First-principles data

Crystal & Symmetry & Functional & Result & experimental value \\
\hline
GeLaSi & I4₁md, no. 109 & DFT (r2SCAN) & crystal density 5.78 g cm⁻³; decomposition energy (negative if stable) 33 meV per atom; cohesive energy (E_coh) 4.86 eV per atom; DOS(EF) 0.49 per eV per atom & - \\
GeTe₃Zr & Pnma, no. 62 & r2SCAN+rVV10 & crystal density 5.69 g cm⁻³; decomposition energy (negative if stable) 57 meV per atom; cohesive energy (E_coh) 4.11 eV per atom & - \\
Cd₂MgTe₃ & I4̄m2, no. 119 & r2SCAN+rVV10 & crystal density 5.11 g cm⁻³; decomposition energy (negative if stable) 1 meV per atom; cohesive energy (E_coh) 2.67 eV per atom & - \\
Ruddlesden-Popper F₇K₃Zn₂ & - & DFT (r2SCAN) & crystal density 3.66 g cm⁻³; decomposition energy (negative if stable) 0 meV per atom; cohesive energy (E_coh) 3.83 eV per atom & - \\
Al₇Ca₃Pt₄ & Immm, no. 71 & DFT (r2SCAN) & crystal density 6.78 g cm⁻³; decomposition energy (negative if stable) 31 meV per atom; cohesive energy (E_coh) 4.81 eV per atom; DOS(EF) 0.43 per eV per atom & - \\
GaMnNi₃ & C2/c, no. 15 & DFT (r2SCAN) & crystal density 8.61 g cm⁻³; decomposition energy (negative if stable) 51 meV per atom; cohesive energy (E_coh) 4.28 eV per atom; DOS(EF) 0.53 per eV per atom & - \\
wulfenite (lead molybdate) & - & r2SCAN+rVV10 & crystal density 6.92 g cm⁻³; decomposition energy (negative if stable) -95 meV per atom; cohesive energy (E_coh) 5.42 eV per atom & density 6950 kg/m³, or 6.95 g/cm³ (scheelite, 298 K) \\
Ca₃InSn₃ & Imm2, no. 44 & r2SCAN+rVV10 & crystal density 4.68 g cm⁻³; decomposition energy (negative if stable) 82 meV per atom; cohesive energy (E_coh) 3.42 eV per atom; DOS(EF) 0.38 per eV per atom & - \\